DFT results

Within r2SCAN, Mg3Zr5 (space group Cmmm) is found to have a density of electronic states at ε_F of 1.05 per eV per atom.

Co3Ge2 (space group Cmcm) was studied in r2SCAN, where its density of electronic states at ε_F equals 0.48 per eV per atom.

HfCoRuGa (space group F-43m) was studied in r2SCAN, where its density of electronic states at ε_F equals 0.077 per eV per atom.

CuRhTe4 (space group P2/m) was studied in r2SCAN+rVV10, where its density of electronic states at ε_F equals 0.33 per eV per atom.

ZrNiCuAl (space group F-43m) was studied in r2SCAN, where its density of electronic states at ε_F equals 0.39 per eV per atom.

Hf2Ir2Au (space group P4/mbm) was studied in r2SCAN, where its density of electronic states at ε_F equals 0.52 per eV per atom.

Ag2Zn2Ga (space group P4/mbm) was studied in r2SCAN, where its density of electronic states at ε_F equals 0.25 per eV per atom.

Within r2SCAN, La4ZnIn2 (space group R-3m) is found to have a density of electronic states at ε_F of 0.73 per eV per atom.

Ta2PtSe2S4 (space group C2/m) was studied in r2SCAN+rVV10, where its density of electronic states at ε_F equals 0.13 per eV per atom.

Within r2SCAN, Sc2WNi9 (space group P4/mmm) is found to have a density of electronic states at ε_F of 0.33 per eV per atom.

Within r2SCAN, HfFeGa2 (space group Pnma) is found to have a density of electronic states at ε_F of 0.45 per eV per atom.

Ba2IrZn (space group Amm2) was studied in r2SCAN, where its density of electronic states at ε_F equals 0.62 per eV per atom.

BaPdZn3 (space group Cmcm) was studied in r2SCAN, where its density of electronic states at ε_F equals 0.35 per eV per atom.

CrFe2As6 (space group P2/m) was studied in r2SCAN, where its density of electronic states at ε_F equals 0.27 per eV per atom.

Within r2SCAN+rVV10, K3SrCe2S6 (space group C2/m) is found to have a density of electronic states at ε_F of 0.90 per eV per atom.

Within r2SCAN, Y2NiIr2 (space group Immm) is found to have a density of electronic states at ε_F of 0.55 per eV per atom.

Ta2V3Ge (space group R-3m) was studied in r2SCAN, where its density of electronic states at ε_F equals 0.84 per eV per atom.

CoPd2S4 (space group Imma) was studied in r2SCAN, where its density of electronic states at ε_F equals 0.46 per eV per atom.

Within r2SCAN, HfZrFeNi (space group F-43m) is found to have a density of electronic states at ε_F of 0.95 per eV per atom.

Within r2SCAN, Sr3Cu4Ga4 (space group I-43m) is found to have a density of electronic states at ε_F of 0.56 per eV per atom.

Na2CrSe3 (space group C2/m) was studied in r2SCAN, where its density of electronic states at ε_F equals 0.32 per eV per atom.

ScTa4Ru5 (space group P4/mmm) was studied in r2SCAN, where its density of electronic states at ε_F equals 0.74 per eV per atom.

Within r2SCAN, Au6ZnGa (space group P-1) is found to have a density of electronic states at ε_F of 0.27 per eV per atom.

Within r2SCAN, Sc2AuGe (space group P21/m) is found to have a density of electronic states at ε_F of 0.68 per eV per atom.

Sr2AgZn6Al (space group C2/m) was studied in r2SCAN, where its density of electronic states at ε_F equals 0.45 per eV per atom.

Y16Mg3Rh4Al (space group R3m) was studied in r2SCAN, where its density of electronic states at ε_F equals 0.73 per eV per atom.

TiNi12Zn3 (space group P4/mmm) was studied in r2SCAN, where its density of electronic states at ε_F equals 0.64 per eV per atom.

Sc6HfIn (space group P4/mmm) was studied in r2SCAN, where its density of electronic states at ε_F equals 0.91 per eV per atom.

Within r2SCAN, Sr4PdAg3 (space group Pmm2) is found to have a density of electronic states at ε_F of 0.51 per eV per atom.

Within r2SCAN, VMnRh2 (space group P4/mmm) is found to have a density of electronic states at ε_F of 1.09 per eV per atom.

Within r2SCAN, ScRuRhGa (space group Pmmm) is found to have a density of electronic states at ε_F of 0.40 per eV per atom.

Zr4IrZn (space group I422) was studied in r2SCAN, where its density of electronic states at ε_F equals 0.95 per eV per atom.